Calculated properties

Crystal & Method & TS Ru···C distance (bond cleavage) [Å] & Magnitude of the imaginary vibrational wavenumber at the saddle point, slab kept rigid [cm^-1] & net QTAIM charge on the adsorbate in the transition state [e] & ZPE correction to the forward barrier [eV] \\
\hline
surface decomposition of Ru(CO)* to Ru* + CO* over Ru(0001) & rev-vdW-DF2 & 2.84 & 74 & -0.32 & -0.01 \\